Within HSE06 hybrid DFT, the V_O + 2H defect close to the orthorhombic Hf₀.₅Zr₀.₅O₂(100)/amorphous SiO₂ interface (located 1.8 Å inside the orthorhombic Hf₀.₅Zr₀.₅O₂ layer from interface 1) (remark: one site in one model; the passivant doesn't stay bonded at the defect; the defect moves or rebonds away from this site) is found to have a net spin moment (charge state +4) of 0.00 μB.
Si on Hf's site near the interface of HfO2 on Si(001) (depth 3.5 Å in a-HfO₂ from interface 1, top Si(001) face/HfO₂, site bound to 8 O) was studied in HSE06 hybrid DFT (remark: one site in one model), where its net spin moment (charge state 0) equals 0.00 μB, its length of the Si atom's shortest bond, to O (charge state 0) equals 1.605 Å and its intrinsic atomic orbital (IAO) charge of the Si atom (charge state 0) equals 1.67 e.
Within HSE06 hybrid DFT, a V_N–H pair near the Al₂SiO₅/GaN(0001) heterointerface (Al₂SiO₅/GaN interface 1, gallium-polar (0001) orientation of the GaN, 1.5 Å into the GaN) (remark: one site in one model; the passivant doesn't stay bonded at the defect) is found to have a net spin moment (charge state +1) of 1 μB, a length of the H atom's shortest bond, to N (charge state +1) of 1.018 Å, an intrinsic atomic orbital (IAO) charge of the H atom (charge state +1) of 0.28 e and a largest Hirshfeld spin of one atom, on Ga (charge state +1) of 0.33 μB.
Within HSE06 hybrid DFT, S at a regular As–As bond near the interface of Al₂O₃ on In₀.₅Ga₀.₅As(001) with an As-terminated surface (depth 1.2 Å in the In₀.₅Ga₀.₅As, upper As-terminated (001) face against Al₂O₃, interface 1) (remark: one site in one model) is found to have a net spin moment (charge state -1) of 1 μB, a length of the S atom's shortest bond, to As (charge state -1) of 2.273 Å, an intrinsic atomic orbital (IAO) charge of the S atom (charge state -1) of -0.34 e and a largest Hirshfeld spin of one atom, on As (charge state -1) of 0.30 μB.
the Se-substituted N dangling bond (three Ga back-bonds) near the HfO₂/GaN(0001) interface (HfO₂/GaN interface 2, nitrogen-polar (0001̄) orientation of the GaN, 1.2 Å into the GaN) was studied in HSE06 hybrid DFT (remark: one site in one model), where its net spin moment (charge state 0) equals 0.00 μB, its length of the Se atom's shortest bond, to Ga (charge state 0) equals 2.361 Å and its intrinsic atomic orbital (IAO) charge of the Se atom (charge state 0) equals -0.14 e.
Se_S adjacent to V_S in the same S plane, free-standing 2H-MoS₂ single layer was studied in HSE06 hybrid DFT (remark: such sites, shapes and spins missed their lab check), where its net spin moment (charge +1) equals 1 μB, its distance from the Se atom to its nearest neighbour, Mo (charge +1) equals 2.50 Å, its Bader charge of the Se atom (charge +1) equals -0.46 e, its net spin moment (charge 0) equals 0.0 μB, its distance from the Se atom to its nearest neighbour, Mo (charge 0) equals 2.50 Å and its Bader charge of the Se atom (charge 0) equals -0.47 e.
Within HSE06 hybrid DFT, an As vacancy near the interface of HfO2 on In-terminated InAs(001) (8.1 Å into the InAs from interface 1, the upper cation-terminated (001) face of InAs against HfO2, at a site bonded to 4 In) (remark: one site in one model) is found to have a net spin moment (charge state 0) of 1 μB, a shortest distance across the vacancy, In-In (charge state 0) of 3.21 Å and a largest Hirshfeld spin of one atom, on In (charge state 0) of 0.23 μB.
C_i near the SiO₂/4H-SiC(112̄0) interface (4H-SiC, 6.3 Å in from interface 2, coordinated by 1 C and 2 Si when charged +2 and by 1 C and 3 Si when charged -2) was studied in HSE06 hybrid DFT (remark: one site in one model), where its net spin moment (charge state -1) equals 1 μB, its length of the C atom's shortest bond, to C (charge state -1) equals 1.413 Å, its intrinsic atomic orbital (IAO) charge of the C atom (charge state -1) equals -0.70 e and its largest Hirshfeld spin of one atom, on C (charge state -1) equals 0.37 μB.
a Si vacancy near the interface of SiO2 on Si(111) (4.9 Å into the Si from interface 1, at a site bonded to 4 Si) was studied in HSE06 hybrid DFT (remark: one site in one model), where its net spin moment (charge state 0) equals 0.00 μB and its shortest distance across the vacancy, Si-Si (charge state 0) equals 2.74 Å.
Within HSE06 hybrid DFT, interstitial H near the interface of HfO2 on In-terminated InP(001) (1.3 Å into the InP from interface 2, the lower cation-terminated (001) face of InP against HfO2, bonded to 1 O at charge +1, bonded to 1 Hf + 1 In at charge -1) (remark: one site in one model; its depth differs with its charge) is found to have a net spin moment (charge state -1) of 0.00 μB, a length of the H atom's shortest bond, to In (charge state -1) of 1.868 Å and an intrinsic atomic orbital (IAO) charge of the H atom (charge state -1) of -0.24 e.
Within HSE06 hybrid DFT, O interstitial near the amorphous Al₂O₃/amorphous SiO₂ interface (at a depth of 2.0 Å in amorphous Al₂O₃ from interface 1, bonded to 1 Al + 1 O for q = +1 and to 3 Al for q = -2) (remark: one site in one model; its depth differs with its charge) is found to have a net spin moment (charge state -2) of 0.00 μB, a length of the O atom's shortest bond, to Al (charge state -2) of 1.843 Å and an intrinsic atomic orbital (IAO) charge of the O atom (charge state -2) of -0.90 e.
Lu on W's site in free-standing monolayer 2H-WS2 was studied in HSE06 hybrid DFT (remark: the spin is unsure; may be a broken-symmetry spin state; such sites, shapes and spins missed their lab check), where its net spin moment (charge +1) equals 0.0 μB.
Within HSE06 hybrid DFT, O interstitial near the amorphous HfO₂/amorphous InGaZn₄O₇ interface (defect bonded to 2 Ga and 2 Zn at q = 0 and to 2 Ga and 2 Zn at q = -2, located in amorphous InGaZn₄O₇ 5.1 Å from interface 2) (remark: one site in one model; the defect moves or rebonds away from this site) is found to have a net spin moment (charge state -1) of 1 μB, a length of the O atom's shortest bond, to Ga (charge state -1) of 1.928 Å, an intrinsic atomic orbital (IAO) charge of the O atom (charge state -1) of -0.98 e and a largest Hirshfeld spin of one atom, on O (charge state -1) of 0.49 μB.
interstitial H near the interface of HfO2/SiO2 on Si(110) (1.8 Å into the amorphous SiO2 from interface 1, the upper (110) face of Si against SiO2, bonded to 1 O at charge +1, bonded to 1 Hf + 1 Si at charge -1) was studied in HSE06 hybrid DFT (remark: one site in one model; the H stays a proton, with its electrons on the stack's own atoms), where its net spin moment (charge state 0) equals 1 μB, its length of the H atom's shortest bond, to O (charge state 0) equals 0.963 Å, its intrinsic atomic orbital (IAO) charge of the H atom (charge state 0) equals 0.39 e and its largest Hirshfeld spin of one atom, on Si (charge state 0) equals 0.51 μB.
Within HSE06+D3(BJ), the H interstitial near the amorphous Al₂O₃/monolayer MoS₂ interface (0.4 Å into the monolayer MoS2 from interface 2, bonded to 1 S at charge +1, bonded to 1 S at charge -1) (remark: one site in one model) is found to have a net spin moment (charge state 0) of 1 μB, a length of the H atom's shortest bond, to S (charge state 0) of 1.374 Å, an intrinsic atomic orbital (IAO) charge of the H atom (charge state 0) of 0.10 e and a largest Hirshfeld spin of one atom, on Mo (charge state 0) of 0.70 μB.
C on O's site with added H near the interface of amorphous SiO2 on amorphous InGaZnO4 (1.7 Å into the amorphous InGaZnO4 from interface 1) was studied in HSE06 hybrid DFT (remark: one site in one model), where its net spin moment (charge state -1) equals 0.00 μB.
Within HSE06 hybrid DFT, tungsten substituting for gallium together with added hydrogen near the amorphous Al₂O₃/amorphous InGaZnO₄ interface (within non-crystalline InGaZnO₄, 2.6 Å from interface no. 2) (remark: one site in one model; its depth differs with its charge) is found to have a net spin moment (charge state +4) of 0.00 μB.
a near-interface O dangling-bond defect backed by a single Ge, for GeO₂ on Ge(111) (within non-crystalline GeO₂, 5.3 Å from interface no. 2) was studied in HSE06 hybrid DFT (remark: one site in one model), where its net spin moment (charge state 0) equals 1 μB, its length of the O atom's shortest bond, to Ge (charge state 0) equals 1.773 Å, its intrinsic atomic orbital (IAO) charge of the O atom (charge state 0) equals -0.43 e and its largest Hirshfeld spin of one atom, on O (charge state 0) equals 0.91 μB.
Within HSE06-D3(BJ) on r²SCAN+rVV10 geometries, a single F atom on pristine freestanding graphene (at the transition state for permeation) (remark: bonds of the sheet break open) is found to have a net spin moment of 1 μB.
Within HSE06 hybrid DFT, near-interfacial V_O in an amorphous La₂O₃/HfO₂ bilayer, both layers amorphous (d = 5.8 Å from interface 2 into a-La₂O₃, local coordination 4 × La) (remark: one site in one model) is found to have a net spin moment (charge state +1) of 1 μB, a shortest distance across the vacancy, La-La (charge state +1) of 3.85 Å and a largest Hirshfeld spin of one atom, on La (charge state +1) of 0.25 μB.
Within HSE06 hybrid DFT, an In vacancy near the interface of pseudomorphic In0.5Ga0.5As on InP(001) (0.8 Å into the InP from interface 1, at a site bonded to 2 As + 2 P) (remark: one site in one model; the defect moves or rebonds away from this site) is found to have a net spin moment (charge state +2) of 1 μB, a shortest distance across the vacancy, P-As (charge state +2) of 2.38 Å and a largest Hirshfeld spin of one atom, on In (charge state +2) of 0.29 μB.
an As dangling bond (backed by two Ga) with O in place of the As near the interface of Al2O3 on As-terminated GaAs(001) (depth 0.7 Å in the GaAs, upper As-terminated (001) face against Al₂O₃, interface 1) was studied in HSE06 hybrid DFT (remark: one site in one model; the defect moves or rebonds away from this site; its depth differs with its charge), where its net spin moment (charge state +2) equals 0.00 μB, its length of the O atom's shortest bond, to As (charge state +2) equals 1.784 Å and its intrinsic atomic orbital (IAO) charge of the O atom (charge state +2) equals -0.80 e.
Within HSE06 hybrid DFT, the Ga_Si defect near the interface of Si₃N₄ with the polar faces of Al₀.₂₅Ga₀.₇₅N (d = 1.9 Å into a-Si₃N₄ from the metal-polar (0001) Al₀.₂₅Ga₀.₇₅N interface (#1), 4 N nearest neighbours) (remark: one site in one model; the defect moves or rebonds away from this site) is found to have a net spin moment (charge state -1) of 0.00 μB, a length of the Ga atom's shortest bond, to N (charge state -1) of 1.769 Å and an intrinsic atomic orbital (IAO) charge of the Ga atom (charge state -1) of 0.89 e.
Within HSE06 hybrid DFT, the oxygen vacancy with an added nitrogen atom near the interface of amorphous SiO₂ deposited on β-Ga₂O₃(2̄01) (interface 1, 1.0 Å deep in β-Ga₂O₃) (remark: one site in one model) is found to have a net spin moment (charge state 0) of 1 μB, a length of the N atom's shortest bond, to Ga (charge state 0) of 1.878 Å, an intrinsic atomic orbital (IAO) charge of the N atom (charge state 0) of -0.59 e and a largest Hirshfeld spin of one atom, on N (charge state 0) of 0.80 μB.